Formula; Method; Remark; log10 k∞ (s⁻¹), upper bound, 200 °C; log10 k∞ (s⁻¹), upper bound, 300 °C; log10 k∞ (s⁻¹), upper bound, 400 °C
gas-phase reaction Zr(OMe)3(OtBu) → Zr(OMe)3 + OtBu; a collision-limit estimate on r2SCAN-D4//PBE0-D3(BJ); not checked against measurements; -30.3; -21.4; -15.2
gas-phase reaction [Sc(NMe2)3]2 → 2 Sc(NMe2)3; a collision-limit estimate on PBE0-D3(BJ); not checked against measurements; -8.0; -3.2; 0.1
gas-phase reaction ZnMePh → ZnMe + Ph; a collision-limit estimate on PBE0-D3(BJ); not checked against measurements; -17.8; -11.4; -6.9
gas-phase reaction GaH2(nPr) → GaH2 + nPr; a collision-limit estimate on ωB97M-V//PBE0-D3(BJ); not checked against measurements; -14.3; -8.6; -4.6